Computed values

[r2SCAN+D3(BJ)-ATM] TiMo₃S₅Se₃ (space group #8), neutral Se-on-S antisite defect (Se_S) (site 2 of 5), 24-atom cell, chemical potentials of the pure elements: ΔEf = 0.41 eV
[r2SCAN+rVV10] (100)-oriented SrCuNiF₆ surface (space group #5), slab thickness = 5.4 Å: E_vac − E_VBM = 6.81 eV
[PBEsol] BaSr₂CaSb₂O (space group #107): average electron effective mass = 0.19 m0
[PBEsol] La₂Ni₃AuAs₄ (space group #115), neutral Ni-on-La antisite defect (Ni_La), periodic cell with 30 atoms: average DOS within approximately ±0.4 eV of the Fermi level = 0.473 states/eV per atom
[PBEsol+SOC] Ag₂PbMnCl₆ (space group #148): highest spin magnetic moment among all atomic sites = 4.423 Bohr magnetons, largest magnitude of the atomic orbital moment μL = 0.005 Bohr magnetons
[r2SCAN+SOC] Cu₂TiTe₃ (space group #11) (remark: doubtful: it includes the strain energy of another functional's geometry): E_f = -0.47 eV per atom
[optB86b-vdW] (010)-oriented ordered MgS₀.₅Se₀.₅ surface (space group #59), slab thickness = 10.6 Å: calculated E_gap = 2.11 eV
[PBEsol] Cs2NaErCl6 (space group Fm-3m), La substituting for Er, 1 in 4: length of lattice vector a = 10.70 Å, mean distance between the dopant and its 6 nearest neighbours = 2.722 Å, atomic volume change ΔΩ/Ω0 = 2.255 %
[HSE06] RbMnSe2 (space group I-4m2), (100) surface, 5.9 Å film (remark: doubtful): average DOS within approximately ±0.2 eV of the Fermi level = 0.128 states/eV per atom
[B1WC] Ga3Al2As4Sb (space group C2): calculated E_gap = 1.28 eV
[r²SCAN] Cs₂Ga₂As₂O (space group #12): E_f = -0.99 eV per atom
[r²SCAN] Ba₂LaTi₂O₇ (space group #139), neutral C at an interstitial site (Cᵢ), periodic cell with 24 atoms: largest atomic shift in the host crystal = 1.569 Å